Relaxed structures from a DFT study of these cases:
- a Ga vacancy with added 3 H near the interface of pseudomorphic Al0.25Ga0.75N on GaN(0001)
- a Ga vacancy near the interface of pseudomorphic Al0.25Ga0.75N on GaN(0001)

They can include metastable forms and reference structures, such as a clean host or a free molecule. Learned potentials proposed many of the starting structures, and made any amorphous part.

A periodic cell (Al20Ga139H3N160), relaxed in r2SCAN:
322
Lattice="12.7344 0 0 0 11.0283 0 0 0 25.7721" pbc="T T T"
N -0.001 1.841 0.715
N 3.182 1.839 0.669
N 6.366 1.841 0.714
N 9.55 1.839 0.669
N 1.589 4.595 0.715
N 4.776 4.595 0.714
N 7.956 4.595 0.71
N 11.143 4.595 0.713
N -0.001 7.353 0.669
N 3.183 7.355 0.715
N 6.366 7.353 0.666
N 9.549 7.355 0.711
N 1.592 10.109 0.715
N 4.773 10.109 0.715
N 7.96 10.109 0.714
N 11.14 10.109 0.714
Ga 1.596 0.923 1.338
Ga 4.769 0.923 1.337
Ga 7.963 0.922 1.337
Ga 11.136 0.923 1.337
Ga 3.183 3.671 1.337
Ga 6.367 3.678 1.347
Ga 9.549 3.672 1.335
Ga 12.732 3.677 1.349
Ga 1.585 6.437 1.337
Ga 4.78 6.437 1.336
Ga 7.953 6.437 1.334
Ga 11.145 6.437 1.335
Ga 3.183 9.191 1.349
Ga 6.366 9.184 1.336
Ga 9.549 9.19 1.347
Ga 12.733 9.185 1.337
N 1.592 0.921 3.295
N 4.772 0.921 3.294
N 7.96 0.921 3.294
N 11.139 0.921 3.294
N 3.183 3.675 3.294
N 6.366 3.677 3.301
N 9.549 3.675 3.293
N 12.733 3.677 3.302
N 1.589 6.435 3.294
N 4.776 6.435 3.294
N 7.956 6.435 3.293
N 11.143 6.435 3.293
N 3.183 9.191 3.302
N 6.366 9.189 3.294
N 9.549 9.191 3.301
N 12.733 9.189 3.294
Ga 3.183 1.839 3.933
Ga 6.366 1.838 3.929
Ga 9.55 1.839 3.933
Ga 12.733 1.838 3.929
Ga 1.591 4.596 3.929
Ga 4.774 4.597 3.929
Ga 7.959 4.597 3.929
Ga 11.14 4.597 3.929
Ga 3.183 7.352 3.929
Ga 6.367 7.353 3.933
Ga 9.549 7.352 3.929
Ga 12.733 7.353 3.933
Ga 1.59 10.111 3.929
Ga 4.776 10.111 3.929
Ga 7.957 10.11 3.929
Ga 11.142 10.111 3.929
N -0.001 1.839 5.886
N 3.183 1.839 5.888
N 6.366 1.839 5.886
N 9.55 1.84 5.888
N 1.591 4.596 5.886
N 4.775 4.596 5.886
N 7.958 4.597 5.887
N 11.141 4.597 5.886
N -0.001 7.353 5.888
N 3.183 7.353 5.886
N 6.367 7.353 5.888
N 9.55 7.353 5.886
N 1.591 10.111 5.886
N 4.775 10.11 5.886
N 7.958 10.11 5.886
N 11.142 10.11 5.886
Ga 1.59 0.92 6.521
Ga 4.775 0.92 6.521
Ga 7.958 0.92 6.521
Ga 11.142 0.92 6.521
Ga -0.001 3.677 6.521
Ga 3.183 3.678 6.521
Ga 6.367 3.677 6.521
Ga 9.55 3.678 6.522
Ga 1.591 6.434 6.521
Ga 4.774 6.434 6.522
Ga 7.958 6.434 6.522
Ga 11.141 6.434 6.522
Ga -0.001 9.192 6.521
Ga 3.183 9.191 6.52
Ga 6.366 9.191 6.522
Ga 9.55 9.191 6.521
N 1.591 0.92 8.476
N 4.775 0.92 8.477
N 7.958 0.92 8.477
N 11.142 0.92 8.477
N -0.001 3.677 8.479
N 3.183 3.678 8.476
N 6.367 3.677 8.48
N 9.549 3.678 8.478
N 1.591 6.434 8.476
N 4.775 6.434 8.478
N 7.958 6.434 8.48
N 11.141 6.435 8.478
N -0.001 9.192 8.477
N 3.182 9.192 8.478
N 6.366 9.191 8.478
N 9.55 9.191 8.48
Ga -0.001 1.838 9.112
Ga 3.182 1.839 9.11
Ga 6.366 1.838 9.113
Ga 9.55 1.839 9.11
Ga 1.592 4.597 9.112
Ga 4.773 4.596 9.112
Ga 7.959 4.597 9.115
Ga 11.141 4.597 9.113
Ga -0.001 7.354 9.11
Ga 3.182 7.353 9.112
Ga 6.367 7.353 9.113
Ga 9.55 7.352 9.115
Ga 1.59 10.111 9.112
Ga 4.775 10.111 9.112
Ga 7.957 10.111 9.112
Ga 11.143 10.111 9.112
N 0 1.837 11.069
N 3.182 1.84 11.064
N 6.366 1.836 11.07
N 9.55 1.839 11.064
N 1.593 4.597 11.069
N 4.772 4.597 11.069
N 7.96 4.598 11.075
N 11.14 4.597 11.07
N 0 7.354 11.064
N 3.182 7.351 11.068
N 6.367 7.353 11.07
N 9.55 7.351 11.075
N 1.589 10.112 11.069
N 4.776 10.112 11.069
N 7.957 10.113 11.069
N 11.145 10.112 11.069
Ga 1.592 0.921 11.708
Ga 4.771 0.921 11.706
Ga 7.96 0.922 11.708
Ga 11.142 0.922 11.706
Ga 0 3.677 11.697
Ga 3.182 3.675 11.708
Ga 6.364 3.675 11.696
Ga 9.553 3.674 11.707
Ga 1.589 6.435 11.706
Ga 4.772 6.434 11.704
Ga 7.957 6.435 11.708
Ga 11.146 6.434 11.706
Ga 0 9.19 11.707
Ga 3.182 9.192 11.696
Ga 6.365 9.194 11.705
Ga 9.551 9.194 11.696
N -0.001 3.678 13.644
N 6.365 3.676 13.645
N 3.182 9.191 13.644
N 9.551 9.193 13.645
N 1.622 0.939 13.668
N 4.741 0.939 13.666
N 7.989 0.938 13.669
N 11.113 0.939 13.665
N 3.182 3.642 13.668
N 9.55 3.64 13.668
N 1.56 6.451 13.665
N 4.803 6.451 13.665
N 7.927 6.452 13.686
N 11.174 6.452 13.668
N 0 9.156 13.667
N 6.365 9.159 13.665
Al 6.36 7.356 14.247
Ga 0.001 1.84 14.286
Al 3.181 1.84 14.273
Ga 6.364 1.835 14.284
Al 9.553 1.835 14.272
Ga 1.591 4.597 14.286
Ga 4.774 4.596 14.285
Ga 7.958 4.593 14.268
Ga 11.143 4.596 14.285
Al 0.003 7.354 14.271
Ga 3.179 7.354 14.284
Ga 9.552 7.354 14.268
Ga 1.591 10.112 14.287
Ga 4.77 10.113 14.284
Ga 7.959 10.111 14.286
Ga 11.146 10.113 14.284
N 6.264 7.412 16.142
N 3.179 1.842 16.166
N 9.558 1.822 16.164
N 0.004 1.879 16.241
N 6.356 1.854 16.239
N 7.926 4.443 16.22
N 1.56 4.582 16.241
N 4.802 4.577 16.242
N 11.176 4.577 16.241
N 0.014 7.357 16.163
N 3.173 7.392 16.239
N 9.665 7.456 16.219
N 1.623 10.095 16.242
N 4.732 10.098 16.239
N 7.989 10.092 16.242
N 11.127 10.105 16.239
H 7.041 6.964 16.628
H 7.94 5.355 16.68
H 8.882 6.988 16.68
Al 0.006 3.676 16.848
Al 3.178 9.192 16.848
Ga 1.597 0.924 16.852
Ga 4.755 0.92 16.855
Ga 7.964 0.925 16.855
Ga 11.149 0.925 16.855
Al 6.327 3.635 16.864
Ga 9.588 3.631 16.869
Ga 3.175 3.668 16.853
Ga 1.587 6.439 16.854
Ga 4.736 6.425 16.87
Ga 11.199 6.426 16.869
Ga 0.005 9.186 16.853
Ga 6.354 9.23 16.87
Al 9.568 9.245 16.864
N 0 3.678 18.736
N 6.361 3.67 18.739
N 3.182 9.191 18.737
N 9.553 9.198 18.739
N 1.624 0.939 18.806
N 4.739 0.937 18.808
N 7.991 0.939 18.806
N 11.111 0.939 18.808
N 3.181 3.639 18.806
N 9.554 3.633 18.808
N 1.558 6.455 18.808
N 4.803 6.452 18.808
N 7.924 6.453 18.8
N 11.181 6.453 18.808
N 0.001 9.153 18.806
N 6.364 9.157 18.808
Ga -0.001 1.847 19.416
Al 3.183 1.839 19.414
Ga 6.368 1.846 19.419
Al 9.549 1.839 19.417
Ga 1.585 4.594 19.416
Ga 4.783 4.593 19.417
Ga 7.952 4.643 19.384
Ga 11.145 4.594 19.416
Al 6.404 7.331 19.39
Ga 9.506 7.334 19.384
Ga 3.185 7.361 19.42
Al 12.732 7.354 19.418
Ga 1.597 10.107 19.415
Ga 4.768 10.104 19.42
Ga 7.965 10.103 19.417
Ga 11.136 10.104 19.42
N 3.182 1.84 21.301
N 9.551 1.836 21.303
N 0.001 7.354 21.303
N 6.358 7.357 21.297
N 0 1.878 21.371
N 6.365 1.874 21.373
N 1.558 4.577 21.371
N 4.807 4.577 21.371
N 7.925 4.568 21.366
N 11.175 4.577 21.371
N 3.18 7.392 21.373
N 9.557 7.394 21.366
N 1.624 10.092 21.371
N 4.739 10.092 21.373
N 7.991 10.09 21.372
N 11.111 10.092 21.373
Ga 7.952 6.437 21.95
Ga 1.597 0.924 21.976
Ga 4.767 0.923 21.977
Ga 7.965 0.922 21.976
Ga 11.135 0.924 21.977
Ga 3.183 3.671 21.976
Al 6.371 3.678 21.972
Ga 9.544 3.671 21.97
Al 12.732 3.678 21.976
Ga 1.584 6.438 21.977
Ga 4.785 6.441 21.972
Ga 11.143 6.441 21.97
Ga -0.001 9.183 21.977
Al 3.182 9.191 21.978
Ga 6.365 9.178 21.972
Al 9.551 9.186 21.972
N 1.625 0.94 23.932
N 4.739 0.94 23.932
N 7.993 0.94 23.932
N 11.107 0.94 23.932
N 3.182 3.636 23.932
N 9.55 3.636 23.93
N -0.001 3.677 23.869
N 6.365 3.676 23.867
N 1.556 6.454 23.933
N 4.808 6.454 23.931
N 7.923 6.454 23.921
N 11.177 6.454 23.93
N -0.001 9.151 23.933
N 3.182 9.191 23.87
N 6.365 9.152 23.931
N 9.55 9.192 23.867
Al 3.183 1.839 24.543
Ga 6.366 1.844 24.532
Al 9.55 1.84 24.541
Ga 12.733 1.843 24.534
Ga 1.587 4.594 24.534
Ga 4.779 4.594 24.531
Ga 7.954 4.596 24.526
Ga 11.144 4.594 24.531
Ga 3.183 7.356 24.533
Al 6.368 7.352 24.536
Ga 9.547 7.356 24.526
Al 12.732 7.352 24.542
Ga 1.594 10.108 24.534
Ga 4.771 10.107 24.533
Ga 7.962 10.107 24.532
Ga 11.136 10.107 24.533

A periodic cell (Al20Ga139H3N160, charge +1, net moment 1 μB), relaxed in r2SCAN:
322
Lattice="12.7344 0 0 0 11.0283 0 0 0 25.7721" pbc="T T T"
N 0.001 1.841 0.716
N 3.184 1.839 0.67
N 6.367 1.841 0.717
N 9.551 1.839 0.672
N 1.591 4.595 0.716
N 4.777 4.595 0.717
N 7.958 4.595 0.718
N 11.145 4.595 0.718
N 0.001 7.353 0.672
N 3.184 7.355 0.716
N 6.368 7.353 0.673
N 9.551 7.355 0.719
N 1.594 10.109 0.715
N 4.774 10.109 0.717
N 7.961 10.11 0.719
N 11.142 10.109 0.718
Ga 1.597 0.923 1.342
Ga 4.77 0.923 1.343
Ga 7.964 0.923 1.345
Ga 11.138 0.923 1.344
Ga 3.184 3.671 1.343
Ga 9.551 3.671 1.345
Ga 1.587 6.437 1.344
Ga 4.781 6.437 1.344
Ga 7.954 6.437 1.345
Ga 11.149 6.437 1.345
Ga 0.001 9.185 1.344
Ga 6.367 9.185 1.344
Ga 0.001 3.676 1.355
Ga 6.367 3.677 1.356
Ga 3.184 9.191 1.355
Ga 9.551 9.191 1.356
N 1.593 0.92 3.296
N 4.773 0.92 3.297
N 7.96 0.92 3.298
N 11.14 0.92 3.297
N -0.001 3.676 3.304
N 3.183 3.674 3.296
N 6.366 3.676 3.305
N 9.55 3.674 3.298
N 1.589 6.434 3.297
N 4.776 6.434 3.297
N 7.956 6.434 3.298
N 11.144 6.434 3.298
N -0.001 9.188 3.297
N 3.183 9.19 3.304
N 6.366 9.188 3.297
N 9.55 9.19 3.305
Ga 0 1.837 3.933
Ga 3.183 1.838 3.936
Ga 6.366 1.837 3.933
Ga 9.55 1.838 3.937
Ga 1.592 4.596 3.933
Ga 4.774 4.596 3.933
Ga 7.959 4.596 3.934
Ga 11.141 4.596 3.934
Ga -0.001 7.352 3.936
Ga 3.183 7.351 3.933
Ga 6.366 7.352 3.937
Ga 9.55 7.351 3.934
Ga 1.59 10.11 3.933
Ga 4.775 10.11 3.933
Ga 7.957 10.11 3.933
Ga 11.143 10.11 3.933
N 3.182 1.838 5.889
N 6.365 1.838 5.888
N 9.55 1.838 5.89
N 12.733 1.837 5.888
N 1.591 4.595 5.887
N 4.773 4.595 5.889
N 7.958 4.595 5.889
N 11.141 4.595 5.889
N 3.182 7.351 5.888
N 6.366 7.352 5.891
N 9.549 7.351 5.889
N 12.733 7.352 5.89
N 1.59 10.109 5.887
N 4.774 10.109 5.888
N 7.957 10.108 5.889
N 11.141 10.109 5.888
Ga 1.59 0.918 6.521
Ga 4.773 0.919 6.52
Ga 7.957 0.918 6.519
Ga 11.142 0.918 6.521
Ga -0.001 3.675 6.52
Ga 3.181 3.676 6.52
Ga 6.365 3.676 6.521
Ga 9.549 3.676 6.521
Ga 1.59 6.432 6.521
Ga 4.773 6.433 6.521
Ga 7.957 6.432 6.522
Ga 11.141 6.433 6.521
Ga 3.181 9.19 6.52
Ga 6.365 9.19 6.521
Ga 9.549 9.19 6.521
Ga 12.733 9.19 6.521
N 1.589 0.918 8.477
N 4.772 0.918 8.476
N 7.956 0.918 8.475
N 11.141 0.917 8.477
N 3.18 3.675 8.476
N 6.365 3.675 8.481
N 9.548 3.675 8.479
N 12.733 3.674 8.479
N 1.589 6.431 8.477
N 4.772 6.433 8.479
N 7.956 6.432 8.481
N 11.139 6.432 8.479
N 3.179 9.19 8.478
N 6.363 9.189 8.479
N 9.549 9.189 8.48
N 12.732 9.189 8.477
Ga 3.18 1.837 9.107
Ga 6.364 1.834 9.106
Ga 9.549 1.835 9.104
Ga 12.732 1.835 9.109
Ga 1.59 4.594 9.109
Ga 4.77 4.594 9.105
Ga 7.957 4.594 9.109
Ga 11.141 4.593 9.106
Ga 9.548 7.35 9.108
Ga 3.179 7.351 9.107
Ga 6.363 7.351 9.107
Ga 12.732 7.352 9.106
Ga 1.587 10.109 9.11
Ga 4.771 10.11 9.106
Ga 7.955 10.11 9.105
Ga 11.142 10.109 9.108
N 3.179 1.837 11.063
N 6.363 1.831 11.066
N 9.549 1.832 11.061
N 12.732 1.833 11.069
N 1.591 4.595 11.069
N 4.767 4.594 11.064
N 7.959 4.593 11.074
N 11.14 4.593 11.065
N 3.176 7.35 11.066
N 9.547 7.347 11.073
N 6.362 7.352 11.069
N 12.732 7.351 11.063
N 1.585 10.109 11.07
N 4.77 10.111 11.065
N 7.954 10.112 11.064
N 11.143 10.108 11.068
Ga 1.59 0.918 11.702
Ga 4.767 0.919 11.699
Ga 7.957 0.919 11.699
Ga 11.14 0.917 11.7
Ga -0.001 3.673 11.69
Ga 3.178 3.672 11.701
Ga 6.357 3.67 11.68
Ga 9.555 3.667 11.69
Ga 1.585 6.432 11.701
Ga 4.765 6.43 11.69
Ga 7.953 6.432 11.691
Ga 11.145 6.429 11.692
Ga 3.178 9.189 11.69
Ga 6.361 9.197 11.688
Ga 9.547 9.193 11.681
Ga 12.731 9.186 11.702
N 6.356 3.669 13.632
N 12.733 3.673 13.643
N 3.177 9.189 13.642
N 9.543 9.192 13.636
N 1.62 0.934 13.667
N 4.738 0.938 13.664
N 7.986 0.936 13.666
N 11.112 0.931 13.665
N 3.18 3.64 13.666
N 9.556 3.63 13.655
N 1.554 6.449 13.666
N 4.793 6.448 13.654
N 7.917 6.444 13.682
N 11.171 6.443 13.658
N 6.36 9.166 13.652
N 12.729 9.15 13.668
Ga 7.957 4.57 14.221
Ga 9.545 7.348 14.235
Al 6.343 7.365 14.206
Ga -0.001 1.835 14.277
Al 3.178 1.838 14.265
Ga 6.36 1.831 14.274
Al 9.553 1.828 14.261
Ga 1.589 4.593 14.278
Ga 4.77 4.594 14.272
Ga 11.143 4.589 14.272
Al 12.729 7.35 14.263
Ga 3.173 7.352 14.274
Ga 1.586 10.108 14.279
Ga 4.764 10.114 14.273
Ga 7.953 10.11 14.273
Ga 11.14 10.106 14.275
N 6.27 7.426 16.114
N 3.179 1.842 16.163
N 9.556 1.819 16.16
N 0.002 1.873 16.238
N 6.361 1.867 16.236
N 7.94 4.448 16.189
N 1.562 4.578 16.239
N 4.808 4.58 16.237
N 11.177 4.568 16.239
N 0.005 7.35 16.165
N 3.181 7.389 16.237
N 9.741 7.496 16.17
N 1.618 10.09 16.239
N 4.73 10.102 16.235
N 7.982 10.095 16.24
N 11.118 10.095 16.238
H 7.138 6.998 16.42
H 8.018 5.419 16.472
Ga 1.598 0.921 16.846
Ga 4.756 0.927 16.845
Ga 7.961 0.929 16.848
Ga 11.149 0.924 16.849
Al 0.011 3.67 16.842
Ga 3.177 3.667 16.846
Ga 1.591 6.432 16.848
Ga 0.002 9.183 16.849
Al 3.176 9.193 16.841
Al 6.333 3.649 16.851
Ga 9.594 3.624 16.854
Ga 4.749 6.422 16.857
Ga 11.187 6.404 16.87
Ga 6.348 9.242 16.858
Al 9.549 9.252 16.868
H 8.034 6.483 17.904
N 0.002 3.678 18.733
N 6.37 3.681 18.733
N 3.184 9.191 18.732
N 9.549 9.197 18.746
N 1.627 0.94 18.802
N 4.742 0.942 18.801
N 7.993 0.94 18.803
N 11.113 0.94 18.803
N 3.187 3.641 18.801
N 9.556 3.635 18.802
N 11.182 6.449 18.813
N 1.563 6.452 18.802
N 4.814 6.455 18.802
N 0 9.151 18.804
N 6.366 9.159 18.803
N 7.945 6.462 18.916
Ga 0.005 1.846 19.416
Al 3.183 1.841 19.412
Ga 6.365 1.841 19.418
Al 9.555 1.831 19.418
Ga 1.589 4.592 19.416
Ga 4.78 4.593 19.421
Ga 7.959 4.552 19.437
Ga 11.157 4.586 19.427
Al 0.012 7.355 19.418
Ga 3.181 7.364 19.417
Al 6.338 7.378 19.436
Ga 1.598 10.109 19.414
Ga 4.761 10.114 19.419
Ga 7.962 10.113 19.428
Ga 11.148 10.114 19.422
Ga 9.601 7.389 19.457
N 3.185 1.84 21.297
N 9.552 1.84 21.3
N 0.003 7.353 21.301
N 6.37 7.355 21.307
N 0.002 1.878 21.368
N 6.369 1.879 21.369
N 1.561 4.578 21.368
N 4.811 4.579 21.37
N 7.929 4.577 21.375
N 11.177 4.577 21.374
N 3.187 7.392 21.368
N 9.56 7.396 21.389
N 1.626 10.091 21.367
N 4.744 10.092 21.369
N 7.993 10.092 21.375
N 11.112 10.093 21.372
Ga 1.601 0.924 21.979
Ga 4.768 0.926 21.981
Ga 7.966 0.927 21.985
Ga 11.14 0.926 21.983
Al 0.004 3.676 21.982
Ga 3.184 3.669 21.98
Al 6.366 3.677 21.985
Ga 9.556 3.667 21.989
Ga 1.589 6.437 21.982
Ga 4.781 6.438 21.986
Ga 7.956 6.44 21.992
Ga 11.16 6.436 21.993
Ga 0.004 9.184 21.982
Al 3.184 9.192 21.98
Ga 6.367 9.189 21.989
Al 9.554 9.199 21.992
N 1.628 0.94 23.93
N 4.742 0.941 23.931
N 7.995 0.942 23.934
N 11.109 0.941 23.933
N 3.185 3.637 23.931
N 9.552 3.637 23.936
N 0.002 3.677 23.869
N 6.368 3.678 23.871
N 1.559 6.455 23.932
N 4.812 6.455 23.934
N 7.926 6.455 23.936
N 11.18 6.454 23.938
N 0.001 9.151 23.933
N 3.185 9.191 23.868
N 6.368 9.152 23.936
N 9.552 9.194 23.876
Ga 0.002 1.844 24.54
Al 3.184 1.839 24.547
Ga 6.367 1.844 24.542
Ga 1.589 4.594 24.54
Ga 4.78 4.594 24.542
Ga 7.956 4.593 24.544
Ga 11.149 4.593 24.544
Ga 3.185 7.359 24.541
Ga 9.554 7.359 24.544
Ga 1.597 10.109 24.539
Ga 4.771 10.109 24.541
Ga 7.963 10.11 24.544
Ga 11.142 10.11 24.543
Al 9.552 1.839 24.551
Al 0.003 7.354 24.55
Al 6.368 7.354 24.551

A periodic cell (Al20Ga139H3N160, charge +1, net moment 1 μB), relaxed in r2SCAN:
322
Lattice="12.7344 0 0 0 11.0283 0 0 0 25.7721" pbc="T T T"
N 0.001 1.841 0.716
N 3.184 1.839 0.67
N 6.368 1.841 0.717
N 9.551 1.839 0.672
N 1.591 4.595 0.716
N 4.777 4.595 0.717
N 7.958 4.595 0.718
N 11.145 4.595 0.718
N 0.001 7.353 0.672
N 3.184 7.355 0.717
N 6.368 7.353 0.673
N 9.552 7.355 0.719
N 1.594 10.109 0.715
N 4.774 10.109 0.717
N 7.961 10.11 0.719
N 11.142 10.11 0.718
Ga 1.598 0.923 1.342
Ga 4.77 0.923 1.343
Ga 7.964 0.923 1.345
Ga 11.138 0.923 1.344
Ga 3.184 3.671 1.343
Ga 9.551 3.671 1.345
Ga 1.587 6.437 1.344
Ga 4.781 6.437 1.344
Ga 7.954 6.437 1.345
Ga 11.149 6.437 1.344
Ga 0.001 9.185 1.344
Ga 6.367 9.185 1.344
Ga 0.001 3.676 1.355
Ga 6.367 3.677 1.356
Ga 3.184 9.191 1.355
Ga 9.551 9.191 1.356
N 1.593 0.92 3.296
N 4.773 0.92 3.296
N 7.96 0.92 3.298
N 11.14 0.92 3.297
N -0.001 3.676 3.304
N 3.183 3.674 3.296
N 6.367 3.677 3.305
N 9.55 3.674 3.298
N 1.589 6.434 3.297
N 4.777 6.434 3.297
N 7.956 6.435 3.298
N 11.144 6.434 3.298
N -0.001 9.188 3.297
N 3.183 9.19 3.304
N 6.366 9.188 3.297
N 9.55 9.19 3.305
Ga 0 1.837 3.933
Ga 3.183 1.838 3.936
Ga 6.366 1.837 3.933
Ga 9.55 1.838 3.937
Ga 1.592 4.596 3.932
Ga 4.774 4.596 3.933
Ga 7.959 4.596 3.934
Ga 11.141 4.596 3.933
Ga 0 7.352 3.936
Ga 3.183 7.352 3.933
Ga 6.366 7.352 3.937
Ga 9.55 7.351 3.934
Ga 1.59 10.11 3.932
Ga 4.775 10.11 3.933
Ga 7.957 10.11 3.933
Ga 11.143 10.11 3.933
N -0.001 1.837 5.888
N 3.182 1.838 5.889
N 6.365 1.838 5.888
N 9.55 1.838 5.89
N 1.591 4.595 5.887
N 4.774 4.595 5.889
N 7.958 4.595 5.889
N 11.141 4.595 5.889
N 3.182 7.351 5.888
N 6.366 7.352 5.891
N 9.549 7.351 5.889
N 12.733 7.352 5.89
N 1.59 10.109 5.887
N 4.774 10.109 5.888
N 7.957 10.108 5.889
N 11.142 10.109 5.888
Ga 1.59 0.918 6.521
Ga 4.773 0.919 6.52
Ga 7.957 0.919 6.519
Ga 11.142 0.918 6.521
Ga -0.001 3.675 6.52
Ga 3.181 3.676 6.52
Ga 6.365 3.676 6.521
Ga 9.549 3.676 6.521
Ga 1.59 6.432 6.52
Ga 4.773 6.433 6.521
Ga 7.957 6.432 6.522
Ga 11.141 6.433 6.521
Ga 3.181 9.19 6.52
Ga 6.365 9.19 6.521
Ga 9.55 9.19 6.521
Ga 12.733 9.19 6.521
N 1.589 0.918 8.477
N 4.772 0.918 8.476
N 7.956 0.918 8.475
N 11.141 0.917 8.477
N 3.18 3.675 8.476
N 6.365 3.675 8.481
N 9.548 3.675 8.479
N 12.733 3.674 8.479
N 1.589 6.431 8.477
N 4.772 6.433 8.479
N 7.956 6.432 8.481
N 11.14 6.432 8.479
N 3.179 9.19 8.478
N 6.364 9.189 8.479
N 9.549 9.189 8.48
N 12.732 9.189 8.477
Ga 3.18 1.837 9.107
Ga 6.364 1.834 9.106
Ga 9.549 1.835 9.104
Ga 12.733 1.835 9.109
Ga 1.59 4.595 9.109
Ga 4.77 4.594 9.105
Ga 7.958 4.594 9.109
Ga 11.141 4.594 9.106
Ga 9.549 7.35 9.108
Ga 3.179 7.351 9.107
Ga 6.364 7.351 9.107
Ga 12.733 7.352 9.106
Ga 1.588 10.109 9.11
Ga 4.771 10.11 9.106
Ga 7.956 10.11 9.105
Ga 11.143 10.109 9.108
N 3.179 1.837 11.063
N 6.364 1.831 11.066
N 9.549 1.832 11.061
N 12.732 1.833 11.069
N 1.591 4.595 11.069
N 4.767 4.594 11.064
N 7.959 4.593 11.074
N 11.141 4.593 11.065
N 3.176 7.35 11.066
N 9.547 7.348 11.073
N 6.363 7.352 11.069
N 12.732 7.351 11.063
N 1.585 10.109 11.07
N 4.77 10.111 11.065
N 7.954 10.112 11.064
N 11.143 10.108 11.068
Ga 1.59 0.918 11.703
Ga 4.768 0.919 11.699
Ga 7.957 0.919 11.699
Ga 11.141 0.917 11.7
Ga -0.001 3.673 11.69
Ga 3.178 3.672 11.701
Ga 6.357 3.67 11.68
Ga 9.555 3.667 11.69
Ga 1.586 6.432 11.701
Ga 4.765 6.43 11.69
Ga 7.954 6.432 11.691
Ga 11.145 6.429 11.692
Ga 3.178 9.189 11.69
Ga 6.361 9.197 11.688
Ga 9.547 9.194 11.681
Ga 12.732 9.186 11.702
N 6.356 3.669 13.632
N 12.733 3.673 13.643
N 3.177 9.189 13.642
N 9.543 9.192 13.636
N 1.62 0.934 13.667
N 4.738 0.938 13.664
N 7.986 0.936 13.666
N 11.112 0.931 13.665
N 3.18 3.64 13.666
N 9.556 3.63 13.655
N 1.554 6.449 13.666
N 4.793 6.448 13.654
N 7.917 6.444 13.682
N 11.171 6.443 13.659
N 6.36 9.166 13.652
N 12.729 9.15 13.668
Ga 7.957 4.57 14.221
Ga 9.545 7.348 14.235
Al 6.343 7.365 14.206
Ga -0.001 1.835 14.277
Al 3.178 1.838 14.266
Ga 6.36 1.831 14.274
Al 9.553 1.828 14.261
Ga 1.589 4.594 14.278
Ga 4.77 4.594 14.272
Ga 11.143 4.589 14.272
Al 12.729 7.35 14.264
Ga 3.173 7.352 14.274
Ga 1.586 10.108 14.279
Ga 4.764 10.114 14.273
Ga 7.953 10.11 14.273
Ga 11.14 10.106 14.275
N 6.27 7.426 16.114
N 3.179 1.842 16.163
N 9.556 1.819 16.16
N 0.002 1.873 16.238
N 6.361 1.866 16.236
N 7.94 4.447 16.189
N 1.562 4.578 16.239
N 4.808 4.58 16.237
N 11.177 4.568 16.239
N 0.004 7.35 16.165
N 3.181 7.389 16.237
N 9.741 7.496 16.171
N 1.618 10.09 16.239
N 4.73 10.101 16.235
N 7.982 10.095 16.24
N 11.118 10.095 16.238
H 7.137 6.997 16.421
H 8.015 5.419 16.472
Ga 1.598 0.921 16.846
Ga 4.756 0.927 16.845
Ga 7.961 0.929 16.848
Ga 11.148 0.924 16.849
Al 0.011 3.67 16.843
Ga 3.177 3.667 16.846
Ga 1.591 6.432 16.849
Ga 0.002 9.183 16.849
Al 3.176 9.193 16.842
Al 6.333 3.648 16.851
Ga 9.594 3.624 16.854
Ga 4.749 6.422 16.857
Ga 11.186 6.404 16.87
Ga 6.348 9.242 16.858
Al 9.549 9.252 16.869
H 8.034 6.483 17.904
N 0.002 3.678 18.733
N 6.37 3.681 18.734
N 3.184 9.192 18.733
N 9.549 9.197 18.746
N 1.627 0.94 18.802
N 4.742 0.942 18.801
N 7.993 0.94 18.803
N 11.113 0.94 18.803
N 3.187 3.642 18.802
N 9.556 3.635 18.802
N 11.182 6.449 18.813
N 1.563 6.452 18.802
N 4.814 6.455 18.802
N 0 9.152 18.804
N 6.366 9.159 18.803
N 7.945 6.462 18.916
Ga 0.005 1.846 19.416
Al 3.183 1.841 19.412
Ga 6.365 1.841 19.418
Al 9.555 1.832 19.418
Ga 1.589 4.592 19.416
Ga 4.78 4.593 19.421
Ga 7.959 4.552 19.437
Ga 11.157 4.586 19.427
Al 0.012 7.355 19.418
Ga 3.181 7.364 19.417
Al 6.338 7.378 19.436
Ga 1.598 10.109 19.415
Ga 4.761 10.114 19.419
Ga 7.962 10.113 19.428
Ga 11.147 10.114 19.422
Ga 9.602 7.389 19.457
N 3.185 1.84 21.297
N 9.552 1.84 21.3
N 0.003 7.353 21.301
N 6.37 7.355 21.308
N 0.002 1.878 21.368
N 6.369 1.879 21.369
N 1.561 4.578 21.368
N 4.811 4.579 21.37
N 7.929 4.577 21.375
N 11.177 4.577 21.374
N 3.187 7.392 21.368
N 9.56 7.396 21.389
N 1.626 10.092 21.367
N 4.744 10.092 21.369
N 7.993 10.093 21.375
N 11.112 10.093 21.372
Ga 1.601 0.924 21.979
Ga 4.768 0.926 21.981
Ga 7.967 0.927 21.985
Ga 11.14 0.926 21.983
Al 0.004 3.676 21.982
Ga 3.184 3.669 21.98
Al 6.366 3.677 21.986
Ga 9.556 3.667 21.989
Ga 1.589 6.438 21.982
Ga 4.781 6.438 21.987
Ga 7.956 6.44 21.992
Ga 11.16 6.436 21.992
Ga 0.004 9.185 21.982
Al 3.184 9.192 21.98
Ga 6.367 9.189 21.989
Al 9.554 9.199 21.992
N 1.628 0.941 23.93
N 4.742 0.941 23.931
N 7.995 0.942 23.934
N 11.109 0.941 23.933
N 3.185 3.638 23.931
N 9.552 3.637 23.936
N 0.002 3.678 23.869
N 6.368 3.678 23.871
N 1.559 6.455 23.932
N 4.812 6.455 23.934
N 7.926 6.455 23.936
N 11.18 6.454 23.938
N 0.001 9.151 23.933
N 3.185 9.191 23.868
N 6.368 9.152 23.936
N 9.552 9.194 23.876
Ga 0.002 1.844 24.54
Al 3.184 1.84 24.547
Ga 6.367 1.844 24.542
Ga 1.59 4.594 24.54
Ga 4.78 4.594 24.542
Ga 7.956 4.593 24.544
Ga 11.15 4.593 24.544
Ga 3.185 7.359 24.541
Ga 9.554 7.359 24.544
Ga 1.597 10.109 24.539
Ga 4.771 10.109 24.541
Ga 7.963 10.11 24.544
Ga 11.142 10.11 24.543
Al 9.552 1.839 24.551
Al 0.003 7.354 24.55
Al 6.368 7.354 24.551
